Q: What does r²SCAN+U give for MgInVO4 (P4122) (remark: without LO-TO splitting)?
A: The highest phonon wavenumber at q = 0 (without LO–TO splitting) is 691 cm^-1.

Task: estimate the r²SCAN+U result for double perovskite yttrium nickel manganite (600 K).
Answer: median MFP of heat-carrying phonons 21 nm, median group velocity of heat-carrying phonons 3.6 km s⁻¹ and median τ of heat-carrying phonons 4.7 ps

Task: estimate the r2SCAN meta-GGA result for tetragonal Ag6GeO4(SeO4) (I4_1/amd) (300 K).
Answer: phononic part of the thermal conductivity 1.0 W/(m·K), isotopically pure lattice thermal conductivity 1.0 W/(m·K), lattice thermal conductivity at a grain size of 100 nm 0.94 W/(m·K), thermal diffusivity due to phonons 0.43 mm²/s, constant-volume volumetric heat capacity ρc_v 2.36 MJ/(m³ K) and heat-capacity-weighted mean anharmonic linewidth relative to frequency (%) 5.4

Q: What does HSE06 + spin-orbit coupling give for electrons in hexagonal barium dibromide (P-62m)?
A: The thermopower at 600 K for a doping level of 1e+18 cm⁻³ is -506 μV K⁻¹, the thermopower at 600 K for a doping level of 1e+19 cm⁻³ is -310 μV K⁻¹ and the thermopower at 600 K for a doping level of 1e+20 cm⁻³ is -134 μV K⁻¹.